{"compound": "Ir₅Ge₃", "space_group": "Pbam", "method": "DFT-r2SCAN", "magnetization M [μB/atom]": 0.00}
{"compound": "NaCaScWO6", "space_group": "P21", "method": "r²SCAN+U", "modulus of elasticity in shear [GPa]": 88, "Young's modulus [GPa]": 219}
{"compound": "YMnFeO₄", "space_group": "P2₁/c", "method": "DFT-HSE06", "largest local moment [μ_B]": 4.01, "saturation magnetisation μ_0M_s [T]": 0.00, "energy of the lowest non-ferromagnetic order relative to the ferromagnetic state [meV per magnetic atom]": -123}
{"compound": "NaTi₅O₄", "space_group": "P6₃/mmc", "method": "r²SCAN+rVV10", "cell volume per atom [Å³ per atom]": 11.3}
{"compound": "Cs₄ZnSe₃", "space_group": "Pnma", "method": "r²SCAN+rVV10", "bulk modulus B [GPa]": 16}
{"compound": "V3AuC2", "space_group": "P-3m1", "system": "(0001) surface", "method": "DFT-r2SCAN", "surface energy γ [J m-2]": 0.97}
{"compound": "LuCo2B2", "space_group": "I4/mmm", "system": "(103) surface, no spin", "method": "DFT-r2SCAN", "surface energy γ [J m-2]": 2.30}
{"compound": "indium(III) tungstate", "space_group": "Pbcn", "system": "Agᵢ", "method": "DFT-r2SCAN", "binding energy (BE) of one additional Ag atom [eV]": -2.61}
{"compound": "2H-vanadium(IV) telluride", "space_group": "P6₃/mmc", "method": "r²SCAN+rVV10", "crystallographic density D_x [g/cm3]": 6.47, "ΔE vs. competing phases [meV atom⁻¹]": 136, "E_coh [eV atom⁻¹]": 3.72}
{"compound": "Pd₂Pt₂Cu₅Au₁₁", "space_group": "C2/m", "method": "DFT-r2SCAN", "computed E_gap [eV]": 0.00}
{"compound": "wurtzite lithium bromide", "method": "DFT-HSE06", "computed E_gap [eV]": 6.21, "measured": "LiBr (rock salt, Fm-3m): band gap 7.6 eV (mostly low-temperature values)"}
{"compound": "Fe₂NiRhAs₈", "space_group": "P1̄", "method": "DFT-r2SCAN", "bulk modulus B [GPa]": 129}
{"compound": "CeHfO₂N", "space_group": "Pna2₁", "method": "DFT-r2SCAN", "largest local moment [μ_B]": 0.91, "saturation magnetisation μ_0M_s [T]": 0.00, "energy of the lowest non-ferromagnetic order relative to the ferromagnetic state [meV per magnetic atom]": -3}
{"compound": "K2Si4O9", "space_group": "R3m", "method": "DFT-r2SCAN", "formation energy [eV atom⁻¹]": -2.80, "measured": "K2Si4O9 (phase not stated): formation enthalpy -4315.8 kJ/mol (298 K)"}
{"compound": "OsC₃O₃ClF", "space_group": "P3₁", "method": "PBE0", "cell volume per atom [Å³ per atom]": 22.9}
{"compound": "Li₆Sr₂PbO₆", "space_group": "R3̄", "method": "DFT-PBEsol", "magnetization M [μB/atom]": 0.00}